Computed values

gas-phase protolysis CuCl + (CH3)3CNH2 → Cu((CH3)3CNH) + HCl by ωB97X-D3(BJ) => length of the newly formed Cu–N bond in the first product 1.83 angstrom, MBO of the newly formed Cu–N bond in product 1 0.96, Hirshfeld stockholder charge on the first product's copper atom 0.35 e, newly formed H–Cl bond distance in product 2 1.28 angstrom, Mayer bond order (MBO) of the newly formed H–Cl bond in the second product 0.99
reactant complex of the gas-phase protolysis Cu(Me-amd) + HI → CuI + HMe-amd, singlet; HMe-amd: N,N'-dimethylacetamidine, Me-amd: N,N'-dimethylacetamidinate by ωB97X-D3(BJ) => Cu-N bond length (bond that breaks during the reaction) 1.96 angstrom, Mayer bond order of the reaction's scissile Cu–N bond 1.07, H-I bond length (bond that breaks during the reaction) 1.86 angstrom, Mayer bond order of the reaction's scissile H–I bond 0.40, Cu–I separation for the bond created by the reaction 2.46 angstrom, MBO of the Cu–I bond that forms in the reaction 0.78
product complex of the gas-phase silylation Cu(Me-amd) + SiH4 → Cu(SiH3) + HMe-amd, singlet; HMe-amd: N,N'-dimethylacetamidine, Me-amd: N,N'-dimethylacetamidinate by ωB97X-D3(BJ) => Cu-N bond length (bond that breaks during the reaction) 1.97 angstrom, Mayer bond order of the reaction's scissile Cu–N bond 0.50, H-Si bond length (bond that breaks during the reaction) 6.19 angstrom, Mayer bond order of the reaction's scissile H–Si bond 0.00, Cu–Si separation for the bond created by the reaction 2.27 angstrom, MBO of the Cu–Si bond that forms in the reaction 0.99
product complex of the gas-phase protolysis Cu(Me-amd) + HCOOH → Cu(HCOO) + HMe-amd, singlet; HMe-amd: N,N'-dimethylacetamidine, Me-amd: N,N'-dimethylacetamidinate by ωB97X-D3(BJ) => Cu-N bond length (bond that breaks during the reaction) 1.90 angstrom, Mayer bond order of the reaction's scissile Cu–N bond 0.66, H-O bond length (bond that breaks during the reaction) 1.88 angstrom, Mayer bond order of the reaction's scissile H–O bond 0.14, Cu–O separation for the bond created by the reaction 1.89 angstrom, MBO of the Cu–O bond that forms in the reaction 0.68